DFT results

[r²SCAN] AlN (P63mc), cleavage through a sheet of Se on N sites in the (10-10) plane, wurtzite structure, 1.62 Se per nm² or 1 per 4 primitive cells of the plane, neutral cell, cut between atomic planes 1.79 Å apart, with Al and N outermost on both sides (remark: not checked against measurements; may depend on the slab's thickness): change in relaxed work of separation per Se atom (bulk-to-surface segregation energy, negative if embrittling) = -5.38 eV, relative shift of the relaxed separation work from the pure-crystal value = -28.8 %, relaxed cleavage energy (sum over both faces) = 3.45 J/m2